First-principles data

We ran DFT-HSE06 on AlGa2PTe3 (Cm, #8) and found that its average volume per atom is 27.8 Å³/atom.